DFT results

the step AlCl(ad) + H(ad) → HCl(ad) + Al(ad) on the Rh (111) facet was studied in RPBE//rev-vdW-DF2 (remark: this method puts whole depositions too far uphill), where its reaction energy (each species adsorbed separately) equals 2.31 eV. CH3N(C)CH3* → CH3N(C)CH2* + H* on Ru(0001) was studied in rev-vdW-DF2 (remark: not checked against measurements), where its reaction energy (each species adsorbed separately) equals -0.02 eV. Within rev-vdW-DF2, the reaction MoCp(CO)2(NO)* → MoCp(CO)(NO)* + CO* on Mo(110) (remark: this method puts whole depositions too far uphill) is found to have a reaction energy (each species adsorbed separately) of -0.04 eV. Within HSE06-D3(BJ)//r²SCAN+rVV10, the reaction O-Hf(C5H5)(NMe2)2* + OH → O-Hf(C5H5)(NMe2)(NMeCH2)* + H2O (hydrogen abstraction by a radical; following O-H* + HfCp(NMe2)3 → O-Hf(C5H5)(NMe2)2* + HNMe2; the grafted Hf is bonded to one O of the surface) on α-cristobalite SiO2(101) with single silanols (one OH per surface Si) at 4.9 per nm² (1.63 nm² cell) (remark: not checked against measurements) is found to have a reaction energy (from the separated reactants to the separated products) of -1.19 eV and a reaction energy (from the separated reactants to the separated products, at the best site found) of -1.24 eV. The reaction GeH3* + H* → GeH2* + H2(g) (elimination from an adsorbed fragment; the group's H leaves with the other site's H, and its Ge atom bonds to that site) at two neighbouring rebonded atoms at a step's foot (Si-GeH3 and Si-H) on otherwise H-terminated Si(001)-(2×1) with rebonded SB steps (4.73 nm² cell) was studied in r²SCAN+rVV10 (remark: not checked against measurements), where its reaction energy (to the separated products) equals 1.10 eV, its reaction energy (to the adsorbed products, before desorption) equals 1.04 eV and its desorption energy of the gaseous product equals 0.05 eV. The reaction Ru(tmm)(CO)3 → Ru(tmm)(CO)2* + CO* (Ru(tmm)(CO)3 = tricarbonyl(trimethylenemethane)ruthenium) at a full inhibitor layer of CF3COOH (bound by CF3COOH → C2O2F3* + ½ H2; 6.1 per nm²) on clean (111) facet of Cu (1.48 nm² cell) was studied in optB88-vdW//r²SCAN+rVV10 (remark: not checked against measurements; a surface atom is drawn up, over an unknown barrier), where its reaction energy (from the separated reactants to the adsorbed products) equals 1.23 eV. the formation of CH3N* and CH* from CH3NCH* on the Si-terminated (111) face of CoSi2 precoated with silicon at 13.5 at./nm² (1.12 nm² cell) was studied in optB88-vdW//rev-vdW-DF2 (remark: not checked against measurements; the surface itself rearranges), where its reaction energy (each species adsorbed separately) equals -0.82 eV. The etch step (*N)SiF3 + NH3(g) → *NH + SiF3(NH2)(g) (NH3 breaking the last Si-N back bond; once the site has reacted with 2 HF) on β-Si3N4(0001) with a NH2 coverage of 6.0 nm⁻² and a NH coverage of 6.0 nm⁻² (1.50 nm² cell) was studied in r²SCAN+rVV10 (remark: not checked against measurements; the by-product is still bonded), where its reaction energy (from the separated reactants to the adsorbed products, before desorption) equals -0.26 eV and its desorption energy of the gaseous product equals 0.46 eV. Within HSE06-D3(BJ)//r²SCAN+rVV10, the reaction OH* + CF3C2H4SH → C3H4F3S* + H2O on amorphous HfO2 surface bearing 6.7 OH groups per nm² (1.19 nm² cell) (remark: not checked against measurements; one patch of a glass that a learned potential made) is found to have a reaction energy (from the separated reactants to the adsorbed products) of -1.02 eV, a reaction energy (from the separated reactants to the separated products) of 0.48 eV and a desorption energy of the gaseous product of 1.50 eV. the reaction CH3OH* → CH3* + OH* on Ir(111) precovered with 1.9 (EtCp) per nm² (1.61 nm² cell) was studied in r²SCAN+rVV10//rev-vdW-DF2 (remark: not checked against measurements), where its reaction energy (each species adsorbed separately) equals -0.22 eV. TiI4* + H* → TiI3* + HI* on Al-terminated Al3Ti(110) was studied in r²SCAN+rVV10//rev-vdW-DF2 (remark: this method puts whole depositions too far uphill; may include the slab's own magnetism), where its reaction energy (each species adsorbed separately) equals 1.50 eV. Within r²SCAN+rVV10//rev-vdW-DF2, SiBrN(CH3)2* → SiN(CH3)2* + Br* on the Si-terminated (10-11) surface of hexagonal MoSi2 (remark: not checked against measurements; the surface itself rearranges) is found to have a reaction energy (each species adsorbed separately) of -0.44 eV. The etch step F2(g) → F (on a further Si and a further Ge) + F (on its neighbour Si), with the surface's Si-Ge parted (the first reaction of F2 near the Ge-Si dimer bond of (*Ge)2(*SiH)GeH) on Si0.5Ge0.5(100) (2×1) reconstruction with one H on each atom of the dimers (1.22 nm² cell) was studied in rev-vdW-DF2//r²SCAN+rVV10 (remark: not checked against measurements; one random arrangement of the alloy), where its reaction energy (from the separated reactants to the product) equals -5.76 eV. Within RPBE//rev-vdW-DF2, the reaction Ti(CH3)2(Cp)* → Ti(CH3)2* + (Cp)* on Si-terminated C54-TiSi2(111) (remark: this method puts whole depositions too far uphill; the surface itself rearranges) is found to have a reaction energy (each species adsorbed separately) of 0.41 eV. Within r²SCAN+rVV10, the etch step *WBr2 + *Br → WBr3(g) (the W is an adatom, and takes Br from the terrace) on W(110) with 3.5 Br per nm² on its terrace (1.13 nm² cell) (remark: not checked against measurements; the open-shell product is less sure) is found to have a reaction energy (to the separated products) of 6.93 eV and a desorption energy of the gaseous product of 6.00 eV. Within rev-vdW-DF2, splitting of chemisorbed AlH(CH3)2Br into adsorbed Al(CH3)2Br and a hydrogen adatom on Al-terminated Al3Ta(110) (remark: this method puts whole depositions too far uphill) is found to have a reaction energy (each species adsorbed separately) of 0.03 eV.